First-principles data

Compound & Space group & Theory & Lowest ω$_{opt}$(Γ) (< 0 if imaginary) [cm^-1] \\
\hline
Cu$_4$Ag$_4$Ge & #139 & PBEsol & 63.96 \\